Calculated properties

Crystal & System & Theory & Remark & Smallest Ti-Si interatomic spacing involving the antisite atom [Å] & Distance from the Ti antisite atom to the nearest other Ti atom [Å] & QTAIM charge of the Ti antisite atom [e] & Hirshfeld magnetic moment of the Ti antisite [μB] & Volume of the Voronoi cell centred on the Ti antisite atom [Å3] \\
\hline
Ti substituting for Si at the coincidence interface of C54 TiSi2(001) with bcc Ta(110) & most stable site, one antisite atom per 1.18 nm², matched at 6:15 surface cells, rotated by 10.7°, Ta strained by 1.6% and 0.2%, with a the shortest axis and c the longest & r²SCAN & an idealized interface, with no sites tried inside the Ta & 2.49 & 2.73 & 1.14 & 0.00 & 15.7 \\